DFT results

Task: estimate the GGA-PBEsol result for GdScO3 perovskite ((001)-oriented film under -3% biaxial strain, space group P21/m) (remark: not checked against measurements).
Answer: min. optical phonon freq. at Γ (20 atoms/cell, no NAC) 71 cm⁻¹ and highest zone-centre optical phonon frequency in the 20-atom cell without LO-TO splitting 697 cm⁻¹

Task: estimate the GGA-PBEsol result for monoclinic P21/c Hf0.5Zr0.5O2 with uncompensated V_O on 1.56% of the O sites (ε_xx = ε_yy = -2% referred to the polar phase's (111) plane, this phase's own lowest-energy orientation, one SQS realization, Hf16Zr16O63) (remark: not checked against measurements; the monoclinic phase is strongly distorted).
Answer: computed band gap (counting any defect levels) 1.4 eV

Task: estimate the rev-vdW-DF2 result for the surface reaction H2(ads) → 2 H(ads) on H-precovered tetragonal MoSi2(112) (Si termination, 9.7 H/nm²) (in-plane cell area 1.24 nm²) (remark: this method missed its lab check on clean surfaces' barriers; the surface itself rearranges; the barrier may be too high, as the path starts above the reactants' lowest state; the layer rearranges into a higher form than its reference, and a lower one may exist; DFT didn't follow the whole path).
Answer: transition-state energy relative to the separately adsorbed products 1.25 eV

Task: estimate the rev-vdW-DF2 result for CHCCHCHC* dissociation into CCHCHC* and CH* on W(110) (remark: this method missed its lab check).
Answer: forward activation barrier from the adsorbed reactant 0.93 eV

Task: estimate the ωB97M-V/C-PCM//B3LYP-D4 result for the aqueous cleavage of the Si-O bond of Si(OH)F2-OH by HF (3 further explicit waters, etchant at 1 mol/L, associative path) (remark: this method missed its lab check).
Answer: Gibbs free energy of the reactant complex relative to the separated reactants at 25 °C 20.5 kJ/mol, first transition-state free energy with respect to infinitely separated reactants (silicon–fluorine bond formation and hydrogen transfer, 25 °C) 39.1 kJ/mol, Gibbs energy change from the separated reactants to the first intermediate (adduct) at 25 °C 20.1 kJ/mol, TS2 free energy referenced to the free reactants (H-transfer step, T = 25 °C) 20.3 kJ/mol, ΔG of the second intermediate vs. separated reactants (adduct, 25 °C) 14.7 kJ/mol and ΔG(separated reactants → product complex) at 25 °C 14.8 kJ/mol

Q: What does PBEsol + Boltzmann transport with a constant mean free path give for TaRhSi (space group Pnma) (r2SCAN structure, axes b < a < c) (remark: the same calculation in r2SCAN missed its lab check; the mean Hall coefficient's sign depends on the scattering that is assumed)?
A: The ordinary low-field Hall coefficient R_H for B ∥ a at 295 K (negative for electrons) is 9.18 ×10⁻¹⁰ m³/C, the ordinary R_H (B ∥ b, B → 0, 295 K) is 15.0 ×10⁻¹⁰ m³/C, the low-field ordinary Hall coeff. (295 K, B ∥ c, n-type negative) is -5.71 ×10⁻¹⁰ m³/C and the ordinary R_H at 295 K (low-field limit, directional average, negative if electron-like) is 6.16 ×10⁻¹⁰ m³/C.

Q: What does PBE0-D3(BJ)//ωB97X-D3(BJ) give for the gas-phase dissociation Mo(O)Me → MoMe + O (remark: not checked against measurements)?
A: The ΔE_diss(0 K) is 5.80 eV.

Task: estimate the r²SCAN result for the (H_i + Si_Al) complex in α-alumina (space group #167) (charge 0, atom: O with 3 Al at 1.74 to 1.82 Å and 1 O at 2.27 Å, 1.8 Å from the defect).
Answer: ground-state Bader charge of O -1.64 e and Bader charge difference Δq of O (defective minus pristine crystal) 0.03 e

Q: What does ωB97X-D3(BJ) give for gaseous CHBr3 (name: tribromomethane)?
A: The r(C-H) is 1.082 Å, the C–Br interatomic distance (central atom to ligand) is 1.915 Å, the angle subtended at C by two Br atoms is 111 ° and the bromine–carbon–hydrogen angle is 108 °.

Q: What does transition-state theory on ωB97M-V//r²SCAN+rVV10 give for the reaction N-H* + Hf(NEtMe)4 → N-Hf(NEtMe)3* + HNEtMe (Hf(NEtMe)4 = tetrakis(ethylmethylamido)hafnium) at a full inhibitor layer of acetic acid (bound by AcOH + NH2* → C2H3O2* + NH3; 4.3 per nm²), less one molecule per cell, on amorphous Si3N4 with 4.3×10¹⁴ cm⁻² NH2 and 4.3×10¹⁴ cm⁻² NH (1.16 nm² slab cell, gas phase at 10 Pa) (remark: not checked against measurements; crowded by its periodic images; its edge-sharing tetrahedra may be unusually reactive; one patch of a glass that a learned potential made; the slab has a lower form; with estimated vibrations)?
A: The common logarithm of the net per-site reaction rate in s⁻¹ at 150 °C, competition from other reactions ignored is -5.9, the common logarithm of the net per-site reaction rate in s⁻¹ at 250 °C, competition from other reactions ignored is -5.8 and the common logarithm of the net per-site reaction rate in s⁻¹ at 350 °C, competition from other reactions ignored is -5.7.

Q: What does r²SCAN + SOC + Boltzmann transport with a constant mean free path give for YNi2B2 (space group #15) (r²SCAN geometry, b < c < a setting) (remark: the same calculation in r2SCAN missed its lab check; so anisotropic that a polycrystal's value can lie far from the mean)?
A: The ordinary R_H at 295 K (low-field limit, directional average, negative if electron-like) is 0.568 ×10⁻¹⁰ m³/C.

Q: What does LAK on r²SCAN geometries give for an O atom (bonded to 1 In and 2 Ga; 2.62 Å from the defect) at an O vacancy holding two H (charge 0; as two H on metals; the missing O was bonded to 2 In, 1 Ga and 1 Zn; nearest metals In at 2.1 Å, Zn at 2.2 Å, Ga at 2.3 Å, In at 2.6 Å and Zn at 3.0 Å) in InGaZnO4 (amorphous) (remark: such values missed their lab check; a learned potential made the glass)?
A: The C_Q(¹⁷O) is 6.08 MHz.

Q: What does GGA-PBEsol give for monoclinic (P21/c) HfO2 with Y on 6.25% of the cation sites and compensating vacancies on 1.56% of the O sites (clamped to the polar phase's (001) plane at +2% biaxial strain, in its own lowest orientation, one quasi-random Hf30Y2O63 cell) (remark: not checked against measurements)?
A: The pseudocubic lattice parameter, shortest axis is 5.134 Å, the median of the three pseudocubic lattice parameters is 5.136 Å and the longest cell edge in the pseudocubic setting is 5.346 Å.

Q: What does ωB97X-D3(BJ) give for gaseous GaMe2(nPr) (name: dimethyl(propyl)gallium)?
A: The Ga–C interatomic distance (central atom to ligand) is 1.977 Å, the minimum C-Ga-C angle is 119 ° and the largest angle subtended at Ga by two C atoms is 121 °.

Task: estimate the RPBE result for H at a vacancy trap site in Co (cobalt) (space group #225) (FM) (remark: not checked against measurements).
Answer: common logarithm of the vacancy content per matrix atom that puts half of the H in H–vacancy complexes at 100 °C -4.4, common logarithm of the vacancy content per matrix atom that puts half of the H in H–vacancy complexes at 400 °C -2.9 and common logarithm of the vacancy content per matrix atom that puts half of the H in H–vacancy complexes at 800 °C -2.2

Q: What does r²SCAN+rVV10//rev-vdW-DF2 give for Al(C2H5)2I on Al/Sc-terminated Al3Sc(111) (remark: the same calculation in rev-vdW-DF2 missed its lab check; an adsorbate has partly split; some starts fell apart, so it may be short-lived)?
A: The surface binding energy of the adsorbate, E_b (negative if bound) is -2.07 eV and the energy of formation from Al(s), CH4(g), HI(g) and H2(g) is 0.03 eV.